1. NiSbSe [P213], (001) surface, 9.0 Å film: DFT-PBEsol work function 4.58 eV